{"formula": "Mg4Zn2CoNiF16", "sg": "P-1", "xc": "HSE06 hybrid DFT", "remark": "doubtful: it includes the strain energy of another functional's geometry", "formation energy referenced to the P-1 phases of Mg2ZnCoF8 and Mg2ZnNiF8 [meV atom⁻¹]": 0.302}